| Formula | Space group | Case | Method | Remark | Result |
|---|---|---|---|---|---|
| monoclinic hafnia | P2$_{1}$/c, monoclinic | complex of In substituting for Hf and Nb substituting for Hf (In$_{\mathrm{Hf}}$–Nb$_{\mathrm{Hf}}$), charge +1, spin 1/2, about C1 symmetry, nucleus: O with 3 Hf at 2.04 to 2.19 Å, 2.71 Å from the atom with the most spin | r2SCAN on HSE06 geometries | the sign means little, as η is near 1 | ¹⁷O nuclear quadrupole coupling e²Qq/h -1.68 MHz |
| monoclinic zirconium dioxide | - | W substituting for Zr (W$_{\mathrm{Zr}}$), charge 0, spin 1, about C1 symmetry, nucleus: O with 3 Zr at 2.17 to 2.28 Å and 1 W at 2.20 Å, 2.2 Å from the atom with the most spin | r2SCAN on HSE06 geometries | - | ¹⁷O nuclear quadrupole coupling e²Qq/h -1.66 MHz; N↑ − N↓ in the atom's Voronoi cell 0.039 electrons |